[DFT-LDA] Nb2SSe3 (P-6m2), neutral S-on-Se antisite (site 3 of 3), 36-atom cell, from the pure elements (remark: doubtful: it includes the strain energy of another functional's geometry): formation energy = -0.6 eV
[r²SCAN] (11-20)-oriented trigonal NaCuBrI surface (P3m1), 4.3-Å-thick slab: surface energy = 0.1 J/m2
[GGA-PBEsol] Pb2CdSnTe4 (R3m), (11-20) surface, 6.7 Å film: electron affinity = 4.4 eV
[HSE] orthorhombic InGa2Sb3 (Cmc21): volume = 31 Å³/atom
[DFT-LDA] tetragonal Ti4CrN5 (I4/mmm) (remark: not the ground state; doubtful: it includes the strain energy of another functional's geometry): formation energy = -1.9 eV/atom
[HSE06+D3(BJ)] monoclinic Hf2TaSSe5 (Cm), 2D sheet, 2 monolayers: density of states within about 0.2 eV of the Fermi level = 0.259 states/eV per atom
[r²SCAN] (100)-oriented tetragonal Nb2Ir2In surface (P4/mbm), 7.7-Å-thick slab: surface energy = 2.3 J/m2
[GGA-PBEsol] Ag4Cu3Ni2 (C2/m): volume = 13 Å³/atom
[r2SCAN+SOC] orthorhombic La2Ni4AgGe3 (C222), arsenic incorporated on the germanium sublattice (4-fold site), site fraction 1/9 (remark: doubtful: it includes the strain energy of another functional's geometry): substitution energy = -0.7 eV
[DFT-LDA] TaNbMo2C2 (P3m1): density of states within about 0.4 eV of the Fermi level = 0.389 states/eV per atom
[HSE] RhNbO4 (P2/c), (001) surface, 7.7 Å film: ionization energy = 6.7 eV
[r2SCAN+rVV10] tetragonal Ti2TaFe (P4/mmm): density of states within about 0.4 eV of the Fermi level = 0.766 states/eV per atom
[r²SCAN] hexagonal Ba4SrInAl5 (P-6m2): density of states within about 0.4 eV of the Fermi level = 0.624 states/eV per atom
[rMS-RPBEl] tetragonal V2PtSi2 (P4/mbm), molybdenum incorporated on the vanadium sublattice, site fraction 1/12: density of states within about 0.4 eV of the Fermi level = 0.693 states/eV per atom
[GGA-PBEsol] orthorhombic Ca2MgS3 (Immm): onset of strong absorption (10 per μm) = 3.532 eV, reflectance at 589 nm = 19.41 %, refractive index at 589 nm = 2.575, extinction coefficient at 589 nm = 0.000, refractive index at 193 nm = 2.387, extinction coefficient at 193 nm = 1.860
[optB88-vdW] trigonal HfSnPtS6 (P312): mean electron effective mass = 0.95 m_e